- OH-terminated amorphous InGaZnO4 (6.9 OH nm⁻²), Sn atom (in C2H7OSn; bonded to O and 2 C, and to O of the surface) of the adsorbed product of the step O-SnMe3* + H2O → O-SnMe2(OH)* + CH4 (earlier: SnMe4 binds at O-H and loses Me as CH4), areal coverage of 0.86 per square nanometer: HSE06 ΔSCF on r2SCAN+rVV10 geometries (remark: not checked against measurements; one small patch, and a learned potential made the glass; the surface is metastable, as it has a lower form; the product may have lower forms) core-level Sn 3d5/2 binding-energy shift (relative to Sn bonded to 4 C in gaseous SnMe4) 0.65 eV
- gallium zinc oxide (amorphous, 1 Ga per 1 Zn), O atom (neighbours Ga at 1.83 Å (which has 4 O), Zn at 1.88 Å (3 O), Zn at 1.95 Å (4 O)), quenched structure 3, no defects, broadening of 1 eV, energy axis shifted so the ZnO peak matches experiment: r2SCAN with half a core hole (remark: such values missed their lab check; a learned potential made the glass) O K-edge absorption onset at a cross section of 0.25 Mb 532.16 eV, spectral centroid Ec of the oxygen K-edge absorption in the range 528 to 548 eV 539.17 eV, O K-edge XAS peak position (only peak) 537.5 eV
- adsorbate-free W (110) facet, C atom (bonded to 3 H and N; one of 8 alike) of intact adsorbed Zr(NMe2)4, areal coverage of 0.88 per square nanometer: r2SCAN on r2SCAN+rVV10 geometries (remark: at best metastable, as a reacted form is lower) Bader effective charge of carbon in the ground state 0.27 e, Bader charge of C with the core hole (hole charge included) -0.81 e, extra electrons in the adsorbate's Bader volumes with the core hole relative to the ground state (overestimate of charge transfer) 0.58, initial-state ΔBE(C 1s) range across like atoms (max − min) 0.48 eV
- Y2Si2O7 glass, reaction Si-O + HF → Si-F + H-O of one molecule with one Si-O bond, for cleavage of one 1.65 Å bond chosen for its low final-state energy, with attack on Si bound to 4 O and the leaving O bridging 1 Si and 2 Y at 92° and 122° to the cleaved bond: PBE0-D3(BJ) on r2SCAN+rVV10 geometries (remark: the same calculation in r2SCAN+rVV10 missed its lab check on reaction energies; a learned potential made the glass; other bonds change too; the search is unsure in glasses with a metal; the molecule falls apart with no barrier) energy change on reaction, starting from the free gas and the gas-free glass (negative when favoured) -1.30 eV
- amorphous Ga-Zn oxide (Ga:Zn = 2:1), Ga atom (bonded to 5 O; 3.12 Å from the defect) at an O vacancy holding two H (charge 0; as two H on metals; the missing O was bonded to 2 Ga and 1 Zn; nearest metals Ga at 1.7 Å, Ga at 1.9 Å, Zn at 2.0 Å, Zn at 3.0 Å and Ga at 3.1 Å): LAK on r2SCAN geometries (remark: such values missed their lab check; a learned potential made the glass) C_Q (e²qQ/h) of ⁷¹Ga 19.9 MHz
- AlN, gold-on-aluminum substitution, charge 0, spin 1, about C1 symmetry, nucleus: Al with 4 N at 1.88 to 1.90 Å, 3.12 Å from the atom with the most spin: DFT-HSE06 (remark: the isotropic part lacks core polarization) ²⁷Al principal hyperfine constant Aii (smallest in magnitude) -6.42 MHz, intermediate-magnitude principal component of A(²⁷Al) -7.00 MHz, largest-magnitude principal value of the ²⁷Al hyperfine tensor -7.53 MHz
- reaction Al(CH3CH(CH2)CH3)Br2* → Al(CH3CH(CH2)CH3)Br* + Br* on Al-terminated D023-ZrAl3(110): harmonic transition-state theory on RPBE//rev-vdW-DF2 log10 of the forward rate constant in s⁻¹ at 200 °C 12.3, log10 of the forward rate constant in s⁻¹ at 300 °C 12.3, log10 of the forward rate constant in s⁻¹ at 400 °C 12.3, log10 of the reverse rate constant in s⁻¹ at 300 °C, per site at unit coverages 9.6, log10 of the reactive sticking coefficient at 300 °C 0.0
- amorphous In-Ga oxide (In:Ga = 1:5), mean spectrum of 8 random O atoms, defect-free, quenched sample 6, 1 eV broadening, energy scale calibrated to ZnO's measured peak: LAK with a full core hole on r2SCAN geometries (remark: such values missed their lab check; a learned potential made the glass) O K-edge absorption onset at a cross section of 0.25 Mb 532.67 eV, spectral centroid Ec of the oxygen K-edge absorption in the range 528 to 548 eV 538.67 eV, O K-edge XAS peak position (only peak) 534.6 eV
- single-layer WSe2, recoil ejection of Se from the surface, Se recoil of 7.022 eV, one trajectory, polar 50° from the outward normal, azimuth random among open directions, Se outermost with 3 bonds to surface W atoms, 1.51 nm² cell, 0 K: r2SCAN molecular dynamics PE gain (t = 271.16 fs) 5.90 eV
- β-Ga2O3 (C2/m), zinc-on-gallium substitution, gallium site having 4 oxygen neighbours, mean distance 1.84 Å, excess of spin-up over spin-down worth 2 μB at charge +1 and 1 μB at charge 0, charge 0 relaxed to a metastable form: DFT-r2SCAN (remark: one charge would lose its carrier to a band; this method missed its lab check) (1+/0) thermodynamic transition level above the valence band edge -0.01 eV, (1+/0) thermodynamic transition level below the conduction band edge 3.03 eV
- gallium zinc oxide (amorphous, 1 Ga per 5 Zn), Ga atom (bonded to 4 O; 3.84 Å from the defect) at an O vacancy holding two H (charge 0; as two H on metals; the missing O was bonded to 1 Ga and 3 Zn; nearest metals Ga at 1.8 Å, Zn at 2.0 Å, Zn at 2.7 Å, Zn at 2.8 Å and Zn at 3.1 Å): HSE06 on r2SCAN geometries (remark: such values missed their lab check; a learned potential made the glass) C_Q (e²qQ/h) of ⁷¹Ga 17.4 MHz
- monoclinic HfO2, tin–tungsten complex (Sn_Hf–W_Hf), charge +2, atom: Sn with 6 O at 2.01 to 2.16 Å, part of the defect: DFT-r2SCAN ground-state partial charge on tin from Bader analysis 2.56 e
- O vacancy next to 2 substitutional N on 2 neighboring O sites, near the interface of amorphous Al2O3 on amorphous SiO2, 0.6 Å from interface 1 on the amorphous Al2O3 side: HISS (remark: one site in one model; a metastable level in HSE06; a nearby site is lower; a lower state of another sort isn't counted; includes a wider rearrangement of the stack; the same calculation in HSE06 missed its lab check) Fermi level above the amorphous Al2O3 VBM at which charge states +2 and +1 have equal formation energy 3.44 eV, Fermi level above the amorphous Al2O3 VBM at which charge states +1 and 0 have equal formation energy 1.21 eV
- zircon-type ZrSiO4, lanthanum–hydrogen complex (La_Zr–H_i), charge +1, spin 1/2, about C1 symmetry, nucleus: Zr with 8 O at 2.06 to 2.30 Å, 2.22 Å from the atom with the most spin: r2SCAN on HSE06 geometries (remark: this charge is never the stable one) quadrupolar coupling constant of ⁹¹Zr -21.6 MHz, Voronoi spin population of the atom -0.011 electrons
- amorphous indium gallium zinc oxide with an atomic ratio of In:Ga:Zn = 1:4:1, Ga atom (bonded to 4 O; to 5 O without the defect; 2.88 Å from the defect) at interstitial H (charge -1; as a hydroxyl; nearest metals Zn at 2.4 Å, Ga at 2.5 Å, In at 2.6 Å, Zn at 2.7 Å and Zn at 2.7 Å): DFT-r2SCAN (remark: such values missed their lab check; a learned potential made the glass; it may ionize in a larger cell; metals trap two of the electrons, and in HSE06 such forms are almost never as stable as charge +1) C_Q (e²qQ/h) of ⁷¹Ga -29.3 MHz, asymmetry ηQ of the quadrupole coupling tensor 0.07
- TiZrPb2O6 (R3m), cobalt-on-titanium substitution, under the most favourable growth conditions for the dopant, Δμ_Co = -1.77 eV and Δμ_Ti = -8.05 eV relative to the elemental phases: r2SCAN with HSE06 band edges (remark: not converged with the cell's size; not checked against measurements) formation energy (charge +4, Fermi level at VBM) -0.33 eV